DFT results

YInSe2 (R-3m) by DFT-HSE06 -> ΔEf -1.5 eV per atom
CoTiF8 (Cm) by r²SCAN+U -> ΔEf -2.6 eV per atom
CoRh (Pmmn) by DFT-PBEsol -> ΔEf 0.1 eV per atom
cesium orthovanadate (Pmn21) by DFT-PBE -> ΔEf -2.1 eV per atom
BeGeF4 (P4/n) by r²SCAN+rVV10 -> ΔEf -2.8 eV per atom
FeThBr6 (P1) by r²SCAN+U+rVV10 -> ΔEf -1.5 eV per atom
Na3Ru4Ge4 (I-43m) by DFT-r2SCAN -> ΔEf -0.1 eV per atom
Cs2ZnCl2F2 (Pnma) by r²SCAN+rVV10 -> ΔEf -2.4 eV per atom